Computed values

[r²SCAN] TiWRuIr (P4mm, No. 99): density = 14.48 g cm⁻³, mean NN distance = 2.571 Å, unit-cell parameter a = 3.042 Å, c = 6.505 Å, mean bond length between the Ir site and its 14 nearest neighbours = 2.899 Å